First-principles data

1. PbAgCe [P6_3mc], (10-10) face, 4.2 Å film: r²SCAN theoretical bandgap energy 0.00 eV